Calculated properties

| Crystal | Space group | Method | Remark | ΔEf [eV per atom] |
|---|---|---|---|---|
| AlZrTaC₃ | C2/m | SevenNet-0 (machine-learned potential) | - | -0.44 |
| Cd3Se2S | Imm2 | PET-OMAD-S (machine-learned potential) | - | -0.59 |
| Ti₄Ni₄GeSi₃ | Pm | r²SCAN | doubtful: it includes the strain energy of another functional's geometry | -0.83 |
| TiWCoAl3 | Amm2 | SevenNet-0 (machine-learned potential) | doubtful: it relaxed to a cell whose proportions differ from the given one's by over 8% | -0.37 |
| K₂Cr₂MnO₇ | P2₁ | PBE+U | - | -1.99 |
| CuCdSnO₃ | P4mm | LDA | doubtful: it includes the strain energy of another functional's geometry | -0.91 |
| NbGe₂Sb | P3m1 | r2SCAN+D3(BJ) | - | 0.28 |
| CaPbZr₂O₆ | Amm2 | PBEsol | - | -2.94 |
| SnSi4C5 | I-4m2 | vdW-DF-C09 | - | 0.04 |
| SnSiO₄ | C2 | vdW-DF | - | -2.10 |
| ScAlN₂ | P3m1 | r²SCAN | - | -1.69 |
| SrCaHfTaO₆ | I4̄ | r²SCAN | doubtful: it includes the strain energy of another functional's geometry | -3.39 |